{"formula": "the reaction CCHCHCHCHC* → CHCHCHC* + CHC* on Ru/Si-terminated CsCl-type RuSi(110)", "xc": "r²SCAN+rVV10//rev-vdW-DF2", "remark": "not checked against measurements", "ΔE_rxn (species adsorbed separately) [eV]": 0.71}
{"formula": "gaseous Ru(allyl)2(cod)", "case": "name: bis(allyl)(1,5-cyclooctadiene)ruthenium", "xc": "PBE0-D3(BJ)//ωB97X-D3(BJ)", "remark": "not checked against measurements", "vertical IP [eV]": 7.41, "adiabatic ionization energy [eV]": 6.80}
{"formula": "unsupported 5-cation-layer (111) slab cleaved from ferroelectric o-Hf0.5Zr0.5O2 (Pca21)", "case": "polar axis c, Hf and Zr in alternate planes, with 1 × (O²⁻ added on the positive face and O²⁻ taken off on the negative face) per 45 Å² cell", "xc": "r²SCAN on r²SCAN+rVV10 geometries", "remark": "not checked against measurements; it may have no barrier to the lower form; only metastable", "ΔE_vac (P+ surface minus P− surface) [eV]": 2.96}
{"formula": "free pair of neutral neon and osmium atoms", "case": "lowest state found, E(AB) − E(A) − E(B)", "xc": "scalar-relativistic ωB97M-V", "remark": "not checked against measurements; lacks spin-orbit coupling, which matters here", "interaction energy ΔE_int at 1.5 Å [eV]": 9.191, "interaction energy ΔE_int at 1.6 Å [eV]": 6.203, "interaction energy ΔE_int at 1.8 Å [eV]": 3.032, "interaction energy ΔE_int at 2 Å [eV]": 1.536, "interaction energy ΔE_int at 2.2 Å [eV]": 0.837, "interaction energy ΔE_int at 2.4 Å [eV]": 0.456}
{"formula": "formation of CH2C(CH2)NH2* and H* from CH3C(CH2)NH2* on the Mo/N-terminated β-Mo2N(001) slab", "xc": "harmonic transition-state theory on optB88-vdW//rev-vdW-DF2", "remark": "the same calculation in rev-vdW-DF2 missed its lab check on barriers; the program warned about an electronic state", "log10 of the reverse rate constant in s⁻¹ at 300 °C, per site at unit coverages": 4.9}
{"formula": "reactant complex (RC) for NbCl5 + HN(CH3)2 → Nb(N(CH3)2)Cl4 + HCl (protolysis, gas phase)", "case": "spin multiplicity 1", "xc": "PW6B95-D3(BJ)//ωB97X-D3(BJ)", "remark": "not checked against measurements", "relative enthalpy at 298 K (vs. separated reactants) [kJ mol⁻¹]": -118.1}
{"formula": "zinc blende AlN doped with 25% Lu on the cation sites", "case": "fully relaxed, single Al36Lu12N48 SQS", "xc": "HSE06 on r²SCAN+rVV10 geometries", "remark": "not checked against measurements", "VBM position with the wurtzite VBM as zero, anion-aligned [eV]": -0.12, "LUMO level relative to the wurtzite phase's LUMO, aligned at the anions [eV]": -0.54}
{"formula": "a free-standing (001) film of 5 cation layers cut from brookite (Pbca) TiO2", "case": "indexed on a 9.2 × 5.4 × 5.1 Å cell, bare", "xc": "r²SCAN+rVV10", "remark": "not checked against measurements", "average metal–oxygen bond distance for surface O bonded to 2 cations [Å]": 1.83, "average q_Bader of surface O bound to 2 cations [e]": -1.13}
{"formula": "the gas-phase dissociation CoF(NH2) → Co(NH2) + F", "xc": "B2GP-PLYP-D3(BJ)//ωB97X-D3(BJ)", "remark": "not checked against measurements", "bond strength (BDE, 0 K) [eV]": 5.64}
{"formula": "α-quartz silicon dioxide", "sg": "P3_221", "case": "vacancy-As pair (V_O–As_Si), net magnetization 1 μB (q = +2), 0 μB (q = +1), metastable geometry for q = +1", "xc": "HISS", "remark": "it has rearranged away from the named sites; an unsure charge correction; this method missed its lab check", "E(2+/+) - E_VBM [eV]": 1.66, "E_CBM - E(2+/+) [eV]": 7.32}
{"formula": "[111] asymmetric tilt GB, 8.9°, (0 1 -1)/(1 5 -6), in fcc Cu", "xc": "RPBE", "remark": "not checked against measurements; a lower structure may exist; may depend on the cell's size", "grain boundary energy (γ_gb) [J m⁻²]": 0.44}
{"formula": "amorphous InGaZnO4", "case": "O atom (bonded to 3 Ga; 2.72 Å from the defect) at an O vacancy (charge +2; the missing O was bonded to 1 In and 2 Ga; nearest metals In at 2.1 Å, Ga at 2.6 Å, Ga at 2.7 Å, Ga at 2.8 Å and Zn at 3.0 Å)", "xc": "LAK on r²SCAN geometries", "remark": "such values missed their lab check; a learned potential made the glass; includes a lasting rearrangement of the glass", "¹⁷O quadrupolar coupling constant C_Q [MHz]": 4.54}
{"formula": "S-covered Ni(100) at a coverage of 16.7 S atoms/nm², starting from the clean surface", "case": "simulation cell with a 0.96 nm² cross-section parallel to the surface", "xc": "r²SCAN+rVV10", "remark": "a rebuilt layer, which a real surface needn't reach; its electronic state is in doubt", "avg. Bader charge of added S (bonded to 7 Ni, ≥1 of them > 0.6 Å above it) [e]": -0.66, "mean bond length d_S–Ni of an added S atom bound to 7 Ni with at least one of them over 0.6 Å higher than itself [Å]": 2.235}
{"formula": "one Cu atom on free-standing monolayer 1H-TaS2 with one S vacancy in the upper face", "xc": "RPBE on rev-vdW-DF2 geometries", "remark": "not checked against measurements", "through-layer migration barrier for an atom landing on the upper face, relative to its landing site [eV]": 2.77, "ΔE‡ for upward passage through the sheet, relative to the landing site on the lower face [eV]": 2.27}
{"formula": "reaction Ru(Me-amd)(CO)* → Ru(CO)* + Me-amd* on Al-terminated RuAl(100)", "case": "Me-amd: N,N'-dimethylacetamidinate", "xc": "optB88-vdW//rev-vdW-DF2", "remark": "the same calculation in rev-vdW-DF2 missed its lab check", "reaction barrier measured from the adsorbed reactant [eV]": 0.72}
{"formula": "unsupported 2-cation-layer (100) slab cleaved from ferroelectric o-HfO2 (Pca21)", "case": "unpassivated film, lattice optimized in the film plane, pre-relaxation areas, c is the polar axis", "xc": "r²SCAN+rVV10", "remark": "this method missed its lab check; the film left that phase as it relaxed, and what it became depends on the search", "Δd_1,2/d_bulk (cation layers counted from the surface, average of both surfaces) [%]": -8.6}
{"formula": "gas-phase reaction TiF2Cl2 → TiFCl2 + F", "xc": "PBE0-D3(BJ)", "r(Ti-F), leaving ligand, reactant geometry [Å]": 1.734, "total Mayer-Wiberg bond order to the leaving ligand": 0.93, "relaxed force constant of the breaking bond [N/m]": 477, "Bader charge of the leaving ligand in the reactant [e]": -0.61, "D_e (frozen fragment geometries) [kJ mol⁻¹]": 558}
{"formula": "aluminium", "sg": "Fm-3m", "case": "N-O interstitial pair, periodic simulation cell of 108 sites", "xc": "PBEsol on rescaled r²SCAN geometries", "remark": "not checked against measurements; takes r2SCAN's k-mesh correction, which is too large for this functional; the interaction reaches far, so further shells and periodic images may matter", "binding energy E_b in the most energetically favorable arrangement identified (positive values indicate attraction) [eV]": 0.321}
{"formula": "amorphous Si3N4 film surface with NH2 and NH site densities of 4.3 and 4.3 nm⁻², respectively", "case": "reaction N-H* + HfCl4 → N-HfCl3* + HCl at a full inhibitor layer of benzenethiol (bound by PhSH + NH2* → C6H5S* + NH3; 3.4 per nm²), less one molecule per cell,, lateral cell area 1.16 nm², under 10 Pa of gas", "xc": "transition-state theory on r²SCAN+rVV10", "remark": "not checked against measurements; its edge-sharing tetrahedra may be unusually reactive; one patch of a glass that a learned potential made; the slab has a lower form; with estimated vibrations", "log10 of net reaction events per site per second at 150 °C, disregarding competing reactions": -5.0, "log10 of net reaction events per site per second at 250 °C, disregarding competing reactions": -3.1, "log10 of net reaction events per site per second at 350 °C, disregarding competing reactions": -2.9}
{"formula": "gaseous MeOCH2CH2OMe⁺", "case": "doublet, cation of: 1,2-dimethoxyethane", "xc": "ωB97X-D3(BJ)", "zero point energy (ZPE) [eV]": 3.841}
{"formula": "gaseous tris(methylcyclopentadienyl)yttrium (Y(MeCp)3)", "case": "C atom (bonded to H, 2 C and Y; C-C 1.41 Å, C-Y 2.72 Å; one of 6 alike), isolated molecule", "xc": "r²SCAN ΔSCF on r²SCAN+rVV10 geometries", "remark": "its lab check passed, but lacked some of these elements", "E_B(C 1s) (E_vac = 0, calibrated to one experimental line) [eV]": 289.30, "C 1s chemical shift referenced to the carbon atom bonded to 4 H in the free CH4 molecule [eV]": -1.54, "initial-state part of BE(C 1s) − BE(1s of C bonded to 4 H in CH4 gas) [eV]": 0.27, "screening contribution to the C 1s binding energy shift with respect to C bound to 4 H atoms in gaseous CH4 [eV]": -1.81}
{"formula": "IrSi", "sg": "Pnma", "case": "Ir vacancy", "xc": "r²SCAN + defect scattering theory", "remark": "not checked against measurements; the crystal distorts easily, so it may depend on the cell; only the initial slope, as a whole at.% may add far less; may depend on the cell's size; may not be converged with the cell's size", "direction-averaged residual resistivity per atomic percent in the dilute limit [μΩ cm per at.%]": 87.3, "a-axis residual resistivity per atomic percent in the dilute limit [μΩ cm per at.%]": 156, "dilute-limit defect resistivity per at.% for current along b [μΩ cm per at.%]": 19.0, "residual resistivity increase per at.% of defects along [001], dilute limit [μΩ cm per at.%]": 87.3}
{"formula": "gaseous TeI2", "case": "name: tellurium diiodide", "xc": "ωB97M-V//ωB97X-D3(BJ)", "contribution of tellurium 5p atomic orbitals to the molecular orbital that loses an electron on vertical ionization [%]": 68, "contribution of iodine 5p atomic orbitals to the molecular orbital that loses an electron on vertical ionization [%]": 32, "rms radius of the hole orbital for vertical ionization [Å]": 2.1}
{"formula": "single Cu adatom on a 1-ML pseudomorphic Ni overlayer on Co(0001)", "xc": "r²SCAN+rVV10", "remark": "this method missed its lab check on metal adatoms; the added element's arrangement is assumed", "energy of adsorption from the free atom (negative for stable adsorption) [eV]": -3.245}